First-principles data

DD-PBE0 on HSE06 geometries predicts that La on Hf's site next to La on Hf's site in HfO2 in Pca21 (charge -1, spin 1/2, about C1 symmetry) (remark: this charge is never the stable one; the defect's images may have set the spin's place; the electron may be partly the host's own) has a sum of Hf atomic spin populations of -0.04 electrons, a sum of La atomic spin populations of 0.01 electrons and a sum of O atomic spin populations of 1.03 electrons. r²SCAN on HSE06 geometries predicts that the La-vacancy pair (LaHf–VO) in ordered Hf0.5Zr0.5O2 in Pc, #7 (polar orthorhombic polymorph, (001) planes occupied alternately by hafnium and zirconium, net charge -2, electron spin 1/2, at the oxygen position averaging 2.11 Å from 2 Hf and 1 Zr, symmetry close to C1) has a sum of Hf atomic spin populations of 0.13 electrons, a sum of La atomic spin populations of 0.11 electrons, a sum of O atomic spin populations of 0.36 electrons and a sum of Zr atomic spin populations of 0.39 electrons.